Calculated properties

HfSnS$_4$ (P-3m1, No. 164), +0.8% axial strain in the [11-20] direction by optB88-vdW -> orientationally averaged effective hole mass (harmonic average) 0.896 m₀
ordered MgGe$_{0.5}$Si$_{0.5}$O$_3$ (R3, No. 146), R3 configuration, 12% heteroatomic pairs by DFT (PBEsol) -> orientationally averaged effective hole mass (harmonic average) 2.302 m₀
Sc$_2$BiAlO$_6$ (R3, No. 146) by DFT (PBE) -> orientationally averaged effective hole mass (harmonic average) 1.751 m₀
ordered MgSn$_{0.5}$Ge$_{0.5}$N$_2$ (Pc, No. 7), under biaxial strain of +1.5% in the (100) plane by DFT (PBE) -> orientationally averaged effective hole mass (harmonic average) 0.486 m₀, E$_{strained}$ − E$_{unstrained}$ 4.797 meV/atom, half-trace of the in-plane stress tensor (compression negative) 3.911 GPa